hexagonal La2O3 [P-3m1, trigonal], F_O–Si_La complex, charge +2, on the O site with 6 La at 2.73 Å, atom: F with 5 La at 2.55 to 2.87 Å and 6 O at 2.94 to 3.23 Å, part of the defect
functional: r²SCAN
net Bader charge on F in the ground state: -0.85 e

CdF2(111), reaction Cd(Me2amd)* + F* → Cd vacancy + CdF(Me2amd)(g) (Me2amd = N,N'-dimethylacetamidinate) at a top Cd atom (originally bonded to 7 F), 1.50 nm² cell
functional: HSE06-D3(BJ)//r2SCAN+rVV10
remark: not checked against measurements; a state may be metastable
energy required for desorption of the etch product: 3.94 eV

clean (110) facet of GaAs, etch step *AsH + HF(g) → F (on 1 Ga) + *AsH-H (HF splitting its H-F bond; once the site has reacted with 1 HF), 1.35 nm² supercell
functional: transition-state theory on RPBE//r2SCAN+rVV10
remark: not checked against measurements
log10 of the forward rate per vacant site (s⁻¹) from the gas at a reactant partial pressure of 1 Torr and 250 °C: -3.1
log10 of the forward rate per vacant site (s⁻¹) from the gas at a reactant partial pressure of 1 Torr and 600 °C: -0.6
log10 of the elementary-step rate constant in s⁻¹ from the adsorbed state at T = 25 °C: -4.6
log10 of the elementary-step rate constant in s⁻¹ from the adsorbed state at T = 250 °C: 3.1
log10 of the elementary-step rate constant in s⁻¹ from the adsorbed state at T = 600 °C: 7.3

β-Ga2O3 [C2/m, monoclinic], Sr_Ga, Ga site with O coordination number 6 and average bond distance 2.00 Å, supercell moment 1 μB for charge +2, 2 μB for charge +1
functional: DD-r2SCAN
remark: the same atoms are lower as another defect; the spin is unsure; may be a broken-symmetry spin state; the carrier's state changes on the way, so the curve is extrapolated; from an extrapolated curve; such barriers missed their lab check, and real ones can be far lower
classical electron capture barrier at charge +2 from the configuration coordinate diagram: 1.65 eV

diamond (C), C_i, charge +1, D2 but nearly D2d symmetry, local vibrational mode: the 2nd highest of 2
functional: r²SCAN
wave number within the harmonic approximation: 1524 cm⁻¹
ω_harm (¹²C → ¹³C at the defect's C): 1496 cm⁻¹

hydroxylated α-Al2O3(0001) surface with 15.3 nm⁻² of bridging OH, reaction O-H* + Sn(tBu)(NMe2)3 → O-Sn(tBu)(NMe2)2* + HNMe2 (first ligand exchange), 1.37 nm² surface cell
functional: r2SCAN+rVV10
remark: so low a frequency is only rough
lower limit on ν_i of the TS imaginary mode: 140 cm⁻¹

rock-salt BaO with 4 Ca for Ba in 16 formula units, one quasi-random cell, stress-free, space group P1
functional: DFT-LDA
remark: not checked against measurements
calculated electronic band gap: 2.10 eV

the gas-phase protolysis RhF6 + CH3SH → Rh(CH3S)F5 + HF
functional: ωB97X-D3(BJ)
transition-state entropy at 298 K and 1 bar (relative to the separated reactants, quartet path, step 2 of 2): -126.5 J/(mol K)
zero-point contribution to the transition-state enthalpy (relative to the separated reactants, quartet path, step 2 of 2): 0.9 kJ/mol

non-crystalline In–Ga–Zn oxide with [In]:[Ga]:[Zn] = 3:2:1, Ga atom (bonded to 4 O; 3.99 Å from the defect) at an O vacancy (charge 0; the missing O was bonded to 2 In, 1 Ga and 1 Zn; nearest metals In at 1.7 Å, Ga at 1.8 Å, Zn at 2.2 Å, In at 2.4 Å and In at 3.4 Å)
functional: r²SCAN
remark: such values missed their lab check; a learned potential made the glass
C_Q(⁷¹Ga): 11.2 MHz
EFG asymmetry parameter η: 0.55

amorphous Ga-Zn-O with Ga:Zn = 2:1, Ga atom (bonded to 4 O; 3.52 Å from the defect) at interstitial H (charge +1; as a hydroxyl; nearest metals Ga at 2.5 Å, Zn at 2.6 Å, Ga at 3.2 Å, Zn at 3.3 Å and Ga at 3.3 Å)
functional: LAK on r2SCAN geometries
remark: such values missed their lab check; a learned potential made the glass; includes a lasting rearrangement of the glass
C_Q(⁷¹Ga): 13.3 MHz

N_1 on Al(110)
functional: transition-state theory on RPBE with r2SCAN+rVV10's prefactor
remark: the same calculation in r2SCAN+rVV10 missed its lab check on barriers
jump rate per path along the easiest diffusion direction at 25 °C: 310 s⁻¹
jump rate per path along the easiest diffusion direction at 100 °C: 41000 s⁻¹
jump rate per path along the easiest diffusion direction at 250 °C: 1.1e+07 s⁻¹
jump rate per path along the easiest diffusion direction at 400 °C: 2.5e+08 s⁻¹

cubic Nb [Im-3m, cubic], under (110)[001] shear, all other stress components relaxed
functional: r²SCAN
remark: the structure may change to another form before the highest stress; past the first instability in r2SCAN
stiffness of the softest long-wavelength acoustic mode at a shear strain of 35%: -5.5 GPa

intragranular diffusion of Mg in bulk Ir
functional: GGA-PBEsol
remark: the same calculation in r2SCAN missed its lab check
total activation energy for diffusion: 4.59 eV

loss of one H atom from adsorbed AlH(CH3) to the surface, forming Al(CH3)* and H*, on Al-terminated NiAl(100)
functional: harmonic transition-state theory on r2SCAN+rVV10//rev-vdW-DF2
remark: the same calculation in rev-vdW-DF2 missed its lab check on barriers
decadic logarithm of the forward rate coefficient in s⁻¹ at 200 °C: 8.7
decadic logarithm of the forward rate coefficient in s⁻¹ at 300 °C: 9.5
decadic logarithm of the forward rate coefficient in s⁻¹ at 400 °C: 10.1
log10 of the reverse rate coefficient in s⁻¹ per surface site at 300 °C, for unit coverages of the reacting species: 7.1

tetragonal ordered AlSb0.5As0.5 [P-4m2, tetragonal], Br_Sb, atomically ordered alloy, each species in equilibrium with its pure elemental phase
functional: HSE
remark: not checked against measurements
formation energy ΔE_f with the Fermi level at the center of the bandgap: 0.69 eV
most stable charge state with the Fermi level at midgap: 2 e
ΔE_f(q = +2) with the Fermi energy at the VBM: -0.66 eV
ΔE_f(q = 0) with the Fermi energy at the VBM: 0.98 eV

O diffusion along the Σ7 (111) twist grain boundary in fcc Cu
functional: GGA-PBEsol
remark: the same calculation in r2SCAN missed its lab check
segregation energy, E_seg, with respect to the most stable bulk site in Cu (negative for attraction): -0.80 eV

chlorinated m-HfO2(-111) with 9.2 Cl/nm², reaction Hf(OiPr)4* → Hf vacancy + Hf(OiPr)4(g) at a top Hf atom (originally bonded to 4 O and 3 Cl), surface unit cell of 1.31 nm²
functional: HSE06-D3(BJ)//r2SCAN+rVV10
remark: not checked against measurements; a state may be metastable; includes the strain of a crowded layer; may include a rearrangement of the surface
energy required for desorption of the etch product: 2.44 eV

the reaction CH2C(O)CHC(O)O* → CH2C(O)CHCO* + O* on Rh(100)
functional: RPBE//rev-vdW-DF2
reaction barrier measured from the adsorbed reactant: 1.16 eV

gaseous i-C3F7I, name: heptafluoro-2-iodopropane
functional: binary-encounter-Bethe (BEB) theory on G0W0 levels//ωB97X-D3(BJ)
remark: not checked against measurements
σ_ion (total, electron impact, 12 eV): 0.370 Å²
σ_ion (total, electron impact, 15 eV): 1.37 Å²
σ_ion (total, electron impact, 20 eV): 3.70 Å²
σ_ion (total, electron impact, 30 eV): 8.70 Å²
σ_ion (total, electron impact, 50 eV): 14.0 Å²
σ_ion (total, electron impact, 70 eV): 16.0 Å²

otherwise clean InN(10-10), reaction H2O(g) + H* → OH* + H2(g) (exchange with a surface group; the molecule's H atom bonds to the surface group's H atom, and the rest of the molecule stays on the surface) at a surface In atom, 1.61 nm² cell
functional: r2SCAN+rVV10
TS distance between the two H atoms that become bonded: 0.79 Å
TS bond length of the O–H bond that is cleaved: 1.82 Å
TS bond length of the In–H bond that is cleaved: 2.20 Å
minimum possible magnitude of the imaginary frequency at the saddle point: 155 cm⁻¹

Mo(110)-(2×1) with 0.5 ML of O in threefold hollow sites, surface Mo atom (bonded to O, H and 10 Mo; 1.2 Å below the adsorbate-free surface's top heavy atom; one of 2 alike) beside reacted SiH2(NHtBu)2 (split into C8H21N2Si (on O) and H (on Mo)), adsorbed at an areal density of 0.55/nm²
functional: PBEsol ΔSCF on r2SCAN+rVV10 geometries
remark: its lab check passed, but had no case like this; other products may be lower
binding energy of the Mo 3d5/2 photoemission line (zero at the Fermi level, calibrated using one measured line): 227.95 eV
Mo 3d5/2 CLS relative to the substrate component: 0.05 eV

AlN, B_Al–Sc_Al complex, charge 0, C1 symmetry, local vibrational mode: the 2nd highest of 2, mostly of atoms other than the defect's B, in a phonon gap
functional: r²SCAN
remark: its lab check passed, but had no case like this
¹¹B→¹⁰B isotope shift of the harmonic frequency for the defect's B atom: 1.3 cm⁻¹

MFM capacitor at 0 V (ferroelectric: Pca21 Hf0.5Zr0.5O2 (111), both electrodes: Pt (111)), 6 cation planes thick, ordered alloy, fcc Pt strained to fit the film, abrupt single-domain model, polarization counted from cubic fluorite, with 1/2 O added and 1/2 H added for each outermost cation at its top interface, polarized away from the top interface
functional: r2SCAN+rVV10
remark: not checked against measurements
average out-of-plane polar cation–anion displacement in the bulk: 0.17 Å

clean (001) facet of β-Mo2N, etch step *Mo + *NH2 + HF(g) → *Mo-F + NH3(g) (HF turning NH2 into NH3; once the site has reacted with 2 HF), surface unit cell of 1.44 nm²
functional: r2SCAN+rVV10
remark: its electronic state is in doubt; r2SCAN+rVV10's magnetism here may be an artefact; the surface is metastable, as it has a lower form
bond length of the newly formed Mo–F bond in the product state: 2.19 Å

bare Au(100) following hydrogen adsorption, 23.8 × 10¹⁴ cm⁻² H added, reaction 1/2 H2(g) → H(surface), surface unit cell of 1.34 nm²
functional: RPBE//r2SCAN+rVV10
remark: r2SCAN+rVV10 missed its lab check; a rebuilt layer, which a real surface needn't reach
mean energy of reaction for building up this coverage from zero: 0.40 eV
coverage-averaged reaction energy, 17.8 nm⁻² → this coverage: 0.56 eV

aqueous scission of the silicon–oxygen bond in Si(OSiH3)2(OH)-OSiH3 (a molecular model for SiO2) by H3PO4 in the presence of H3O⁺, associative mechanism, 3 additional explicit waters, preformed etchant complex at 1 mol/L
functional: ωB97M-V/C-PCM//B3LYP-D4
remark: this method missed its lab check
maximum Gibbs energy rise from the reactants or any minimum to a later transition state at 25 °C: 88.7 kJ mol⁻¹
decadic logarithm of the Eyring–Polanyi rate per bond in s⁻¹ at 25 °C with the pre-formed etchant complex at 1 mol dm⁻³: -2.7

InP, C_P–P_In complex, charge +1, C3v symmetry, local vibrational mode: the 7th highest of 8 found about its light atoms, in a phonon gap
functional: r²SCAN
remark: its lab check passed, but had no case like this; further local modes may be missing
wave number within the harmonic approximation: 210 cm⁻¹
ω_harm (¹²C → ¹³C at the defect's C): 210 cm⁻¹

amorphous In-Ga-O with In:Ga = 2:1, O atom (bonded to 3 In and 1 Ga; 3.31 Å from the defect) at an O vacancy (charge +2; the missing O was bonded to 2 In and 1 Ga; nearest metals In at 2.2 Å, In at 2.2 Å, Ga at 2.9 Å, In at 3.1 Å and Ga at 3.2 Å)
functional: HSE06 on r2SCAN geometries
remark: such values missed their lab check; a learned potential made the glass; the sign means little, as η is near 1
¹⁷O quadrupolar coupling constant C_Q: -2.21 MHz

bare Ni(111), ordered monolayer of the phosphonic acid C11H26NO3P (R-PO(OH)2 → RPO3H* + ½ H2, R = 11-aminoundecyl), 4.81 molecules per nm², 1 per cell
functional: rev-vdW-DF2
remark: not checked against measurements; uncertain by about 0.2 μB
change in slab spin moment due to the molecular overlayer (ferromagnetic state): 0.2 μB per molecule

cubic AlAs [F-43m, cubic], recoiling As atom, T = 0 K, 144 atoms, CN = 4 (Al), initial velocity along [-0.2 -1 -0.57], 29° off the PKA→bonded neighbor vector, impact parameter b = 1.2 Å to Al 2.1 Å ahead
functional: r2SCAN molecular dynamics
remark: not checked against measurements
total formation energy of the relaxed defects left by a recoil of 29.7 eV: 11.26 eV

gas-phase dissociative ionization e⁻ + TeCl(NEt2) → Te(NEt2)⁺ + Cl + 2 e⁻
functional: CCSD(T)//ωB97X-D3(BJ)
remark: not checked against measurements; a ground state's spin is unsure
thermochemical onset at 0 K: 9.92 eV

amorphous In-Ga oxide (In:Ga = 1:5), O atom (bonded to 1 In and 2 Ga; 3.59 Å from the defect) at an O vacancy with one H 2.8 Å away (charge -1; as H on metal; the missing O was bonded to 3 Ga; the metals nearest to the vacant site are Ga at 1.5 Å, Ga at 1.7 Å, Ga at 2.2 Å, Ga at 3.2 Å and Ga at 3.3 Å)
functional: r²SCAN
remark: such values missed their lab check; a learned potential made the glass; metals trap two of the electrons, and in HSE06 such forms are almost never as stable as charge +1
¹⁷O quadrupolar coupling constant C_Q: 4.37 MHz
EFG asymmetry parameter η: 0.87